Computed values

| Formula | Symmetry | Functional | Remark | Formation energy [eV atom⁻¹] |
|---|---|---|---|---|
| IrBaO3 | C2/c, No. 15 | HSE06 | doubtful: it includes the strain energy of another functional's geometry | -1.6 |
| AuO | P21/c, No. 14 | SevenNet-l3i5 (machine-learned potential) | doubtful: it relaxed to a cell whose proportions differ from the given one's by over 8% | 0.0 |
| Ba2Mg2PbGe | Imma | PBEsol | - | -0.5 |
| BiSc4Te3 | Cmmm, No. 65 | SOGGA11 | - | -1.3 |
| TiRuRhZn | F-43m | r²SCAN+SOC | - | -0.6 |
| GeSeO | P31, No. 144 | PBEsol | - | -0.8 |
| Al3CuPd2 | P4/mmm, No. 123 | PBEsol | - | -0.7 |
| CuPt-ordered Ga2PAs | R3m | r2SCAN | - | -0.5 |
| LiO2 | Pa-3, No. 205 | r²SCAN+rVV10 | doubtful: it includes the strain energy of another functional's geometry | -0.9 |
| CrW2MoTa2N6 | C2/m, No. 12 | MS-B86bl | doubtful: it includes the strain energy of another functional's geometry | -0.3 |
| TiSi2-type TiGe2 | - | PBEsol | - | -0.5 |
| HfTa2Ge2 | P4/mbm | MS2 | doubtful: it includes the strain energy of another functional's geometry | -0.5 |
| AlIn2Zr3 | P4/mmm, No. 123 | r²SCAN+SOC | doubtful: it includes the strain energy of another functional's geometry | -0.5 |
| RuZr5 | P4/mmm, No. 123 | PBEsol | - | -0.2 |
| inverse Heusler CoFe2Ge | - | optB88-vdW | doubtful: it includes the strain energy of another functional's geometry | -0.1 |
| SrCa5S6 | C2/m | PET-MAD-S 1.6+D3(BJ) (machine-learned potential) | - | -2.6 |